Simulation summary

1. monoclinic Hf1 S1 Te1 (C2/m): rev-vdW-DF2 energy of formation -1.25 eV/atom
2. tetragonal Si1 Te1 Th1 (I4/mmm): LDA density of states within about 0.4 eV of the Fermi level 0.296 states/eV per atom
3. HfZr3C2N2 (Pmm2), 2 + 2 superlattice: MACE-MPA-0 (machine-learned potential) energy of formation -1.38 eV/atom
4. monoclinic ordered TaAs0.5P0.5 (Cm): PBE energy of formation -0.74 eV/atom
5. tetragonal Al2 Nb1 Ru4 Ti1 (P4/mmm), superlattice, 2/2 stacking: r2SCAN (remark: doubtful: the k-mesh, or the interpolation on it, may be too coarse) density of states within about 0.4 eV of the Fermi level 0.396 states/eV per atom
6. Li6O2BrCl (P4/mmm), 2 + 2 superlattice: LDA calculated band gap 4.40 eV
7. orthorhombic Ge2 Pd1 Pt1 (Pmn2_1): LDA calculated band gap 0.00 eV
8. monoclinic B4 Co1 Fe2 Mn1 (Pm), superlattice, 2/2 stacking: TPSS density of states within about 0.4 eV of the Fermi level 0.559 states/eV per atom, spin polarisation near the Fermi level -41.78 %, largest spin moment on one atom 1.845 μB
9. tetragonal Al2 La1 O6 Sc1 (P4/mmm), superlattice, 2/2 stacking: SevenNet-l3i5 (machine-learned potential) energy of formation -3.07 eV/atom
10. orthorhombic As1 In4 N2 Sb1 (Pmm2), superlattice, 2/2 stacking: optB88-vdW density of states within about 0.4 eV of the Fermi level 0.302 states/eV per atom
11. WO2, sheet: rev-vdW-DF2 ionization energy 6.69 eV
12. AlGaP2 (P-4m2), 4 + 4 superlattice: PBE hole mass (harmonic mean over directions) 0.303 m_e
13. orthorhombic ordered TiSi0.75Ge0.25 (Pmmm): MS2 (remark: doubtful: it includes the strain energy of another functional's geometry) energy of formation -0.47 eV/atom
14. cadmium difluoride, two-dimensional (2D) nanosheet: HSE06 ionization energy 10.37 eV
15. CoNiAgCuSn4 (P2/m), 1 + 1 superlattice: PBE volume 19.8 Å³/atom
16. Ti2AlN MAX phase: PBEsol density of states within about 0.4 eV of the Fermi level 0.443 states/eV per atom
17. trigonal ordered In0.5Al0.5P0.5Sb0.5 (P3m1): PBE lattice constant a 4.254 Å, lattice constant c 7.134 Å, density 4.375 g/cm³, mean distance to the nearest neighbour 2.584 Å, mean distance from Sb to its 4 nearest neighbours 2.735 Å
18. trigonal ordered Al0.25In0.25Ga0.5Sb0.25As0.75 (P3m1), superlattice, 3/3 stacking: SevenNet-0+D3(BJ) (machine-learned potential) bulk modulus 54 GPa
19. tetragonal Co1 Ge2 La1 Ni1 (P4/mmm), superlattice, 2/2 stacking: PBE energy of formation -0.64 eV/atom
20. CdI2, sheet, two layers, turned 180°, I over a deeper I: LDA electron affinity 4.02 eV
21. diindium trisulfide, two-dimensional (2D) nanosheet, bilayer, 180° twist, S on top of S: HSEsol calculated band gap 1.67 eV
22. dithallium oxide, two-dimensional (2D) nanosheet, 2L, θ = 180°, Tl aligned over a deeper Tl atom: HSE06@PBE calculated smallest direct gap 1.298 eV
23. hafnium(IV) selenide, two-dimensional (2D) nanosheet, 2L, θ = 180°, Se aligned over a deeper Se atom: r2SCAN (remark: doubtful) ionization energy 5.74 eV
24. LiMg (P-3m1), 4 + 4 superlattice: PBEsol density of states within about 0.4 eV of the Fermi level 0.422 states/eV per atom
25. CoTe2, sheet, two layers, parallel, Te over a deeper Te: rev-vdW-DF2 lattice constant a 3.701 Å, mean distance to the nearest neighbour 2.535 Å, height between the outermost atoms 8.358 Å, spacing of the two layers' centres 5.584 Å
26. TiVSiGe (Pmmm), 2 + 2 superlattice: r2SCAN mean distance from Ge to its 12 nearest neighbours 2.776 Å
27. Bi1 Sb1 Se3, two-dimensional (2D) nanosheet, two monolayers stacked with a 180° twist, selenium above bismuth: r2SCAN (remark: doubtful) electron affinity 5.01 eV
28. orthorhombic ordered Ta0.5Nb0.5As0.5P0.5 (Imm2): PBEsol lattice constant a 3.360 Å, lattice constant b 3.389 Å, lattice constant c 11.46 Å, density 9.662 g/cm³, mean distance to the nearest neighbour 2.540 Å, mean distance from Ta to its 6 nearest neighbours 2.563 Å
29. MoSTe, sheet, two layers, turned 180°, S over Te: optB88-vdW binding energy of the two layers 0.346 J/m²
30. hexagonal Cr1 N2 W1 (P6_3/mmc): PBEsol energy of formation -0.59 eV/atom
31. Ba2Ag2BiAs (P-6m2), 1 + 1 superlattice: PET-MAD-S 1.6 (machine-learned potential) shear modulus (Hill average) 26.00 GPa, Young's modulus (Hill average) 64.45 GPa, highest zone-centre vibration of the computed cell 151.2 cm⁻¹, Poisson's ratio (Hill average) 0.239, longitudinal speed of sound in a polycrystal 3.289 km/s, transverse speed of sound in a polycrystal 1.926 km/s
32. tetragonal ordered Si0.5Ge0.5C3 (P-4m2), superlattice, 1/1 stacking: PBEsol+D3 volume 8.2 Å³/atom